When TiMoN2 [P312] is calculated with DFT (PBEsol), the cell volume per atom is 10 Å³/atom. When wurtzite SiC ((11$\bar{2}$0) in-plane biaxial strain of +2.4%) is calculated with HSE06 hybrid DFT, the computed lowest direct band-gap energy E$_{dir}$ is 5.114 eV. Measurements on unstrained SiC (cubic, F-43m) find a smallest direct gap of 6.0 eV (300 K). We ran r2SCAN meta-GGA on In$_6$NP$_2$As$_3$ [P3m1, trigonal] and found that its formation energy from the elements is -0.2 eV per atom. We ran r2SCAN meta-GGA on PbMgSi$_2$Sb$_4$ [I$\bar{4}$, tetragonal] (fixed MgCdSi$_2$Sb$_4$ cell) and found that its computed energy band gap is 0.0 eV. We ran DFT (PBEsol) on AlCu$_4$Y [F$\bar{4}$3m, cubic] (remark: without LO-TO splitting) and found that its highest phonon wavenumber at q = 0 (without LO–TO splitting) is 301 cm-1. When Ru$_2$MnTa [P4/mmm, tetragonal] is calculated with DFT (PBEsol) (remark: without LO-TO splitting), the highest phonon wavenumber at q = 0 (without LO–TO splitting) is 253 cm-1. We ran PET-MAD-S 1.6 (machine-learned potential) on KTlH2I4 [I422] and found that its C$_{44}$ is 4.22 GPa, its Poisson's ratio from the Hill-averaged bulk and shear moduli is 0.290, its isotropic aggregate V$_P$ is 2.127 km s⁻¹, its polycrystalline transverse sound velocity is 1.156 km s⁻¹ and its Debye temperature (elastic) is 118.7 K. When Zr2TaNb5S12 [P1] is calculated with r2SCAN+rVV10 (remark: doubtful: it includes the strain energy of another functional's geometry), the formation energy from the elements is -1.4 eV per atom. When Mg4Pd2SnGe [P-6m2] is calculated with DFT-LDA (remark: doubtful: it includes the strain energy of another functional's geometry), the formation energy from the elements is -0.5 eV per atom. When Y$_2$TlCsSe$_4$ [P$\bar{6}$m2, hexagonal] is calculated with DFT (PBEsol), the static relative permittivity is 16. When LuB$_6$ [Pm$\bar{3}$m, cubic] is calculated with PET-OMat-S (machine-learned potential), the cell volume per atom is 10 Å³/atom. We ran AM05 on Sc$_3$SeS$_2$ [Immm, orthorhombic] and found that its DOS near E$_F$ (about ±0.2 eV) is 0.527 states/eV per atom. We ran DFT (PBEsol) on Ba$_5$Sb$_2$OTe [P4/mmm, tetragonal] (remark: without LO-TO splitting) and found that its highest phonon wavenumber at q = 0 (without LO–TO splitting) is 226 cm-1. We ran WC on ordered MgS$_{0.2}$Se$_{0.8}$ [Immm, orthorhombic] and found that its computed lowest direct band-gap energy E$_{dir}$ is 1.816 eV. When HgPb$_3$Te$_4$ [Cmmm, orthorhombic] is calculated with PET-MAD-S 1.6 (machine-learned potential), the cell volume per atom is 34 Å³/atom. When NiAs-type CuSn (sheared by +1.5% between the [0001] and [11$\bar{2}$0] axes) is calculated with DFT-LDA, the DOS near E$_F$ (about ±0.2 eV) is 0.320 states/eV per atom, the average v$_F$ is 11.66 10⁵ m/s, the total energy per atom referenced to zero strain is 0.706 meV per atom and the shear stress is 0.874 GPa. We ran BEEF-vdW on SrRuTeO6 [P312] (-2.4% uniaxial strain along [0001]) and found that its largest single-site spin moment (m$_{max}$) is 1.473 μB, its total energy per atom referenced to zero strain is 2.613 meV per atom and its uniaxial stress (tension positive) is -2.083 GPa. We ran MACE-MPA-0+D3(BJ) (machine-learned potential) on Li$_2$TeI$_6$ [P$\bar{3}$1m, trigonal] and found that its bulk elastic modulus is 14 GPa. We ran HSE06 hybrid DFT on BeSe2 [Pa-3] and found that its cell volume per atom is 17 Å³/atom. We ran DFT (PBEsol) on GaSnNaF$_6$ [P312, trigonal] and found that its computed lowest direct band-gap energy E$_{dir}$ is 3.888 eV. We ran DFT (PBEsol) on ordered WAl$_{0.5}$Ga$_{0.5}$S$_4$ [Cm, monoclinic] and found that its DOS near E$_F$ (about ±0.4 eV) is 0.190 states/eV per atom. When ordered Sr$_{0.75}$Ca$_{0.25}$ClBr [Cm, monoclinic] is calculated with BLYP (remark: doubtful: it includes the strain energy of another functional's geometry), the formation energy from the elements is -2.4 eV per atom. When K$_2$Fr$_2$OBrCl [I4mm, tetragonal] is calculated with TASK (remark: doubtful), the hole effective mass (harmonic mean over directions) is 2.281 mₑ. When LaLuPS [R3m] is calculated with DFT (PBEsol), the DOS near E$_F$ (about ±0.2 eV) is 0.326 states/eV per atom, the average v$_F$ is 7.053 10⁵ m/s, the arithmetic mean of the Voigt and Reuss shear moduli is 54.47 GPa, the Young's modulus (Voigt–Reuss–Hill average) is 136.2 GPa, the C$_{11}$ is 158.3 GPa and the C$_{12}$ is 44.77 GPa.